Computed values

- Ge3Si3C2 (Pmm2): DFT-PBEsol lowest Γ-point phonon frequency excluding acoustic modes (imaginary reported as negative) 81.63 1/cm
- BaNbBiO₆ (P312): r²SCAN+D3(BJ)-ATM lowest Γ-point phonon frequency excluding acoustic modes (imaginary reported as negative) 47.89 1/cm, orientationally averaged electronic relative permittivity ε_r,∞ 4.351, orientationally averaged refractive index in the long-wavelength limit 2.086
- Cs₂GeCl₅Br (I4mm): PET-OMat-S (machine-learned potential) lowest Γ-point phonon frequency excluding acoustic modes (imaginary reported as negative) 37.91 1/cm
- Nb₅RuCN₅ (P3m1): DFT-PBEsol lowest Γ-point phonon frequency excluding acoustic modes (imaginary reported as negative) -169.3 1/cm